Computed values

## In2GeSiO7 (space group Cm)
HSE06@PBE results
calculated largest gap near E_F: 4.169 eV
calculated highest occupied to lowest unoccupied eigenvalue gap: 4.169 eV